Computed values

[LAK] Fe3Ni2Pt (space group P4/mmm): V/N = 12.8 A^3/atom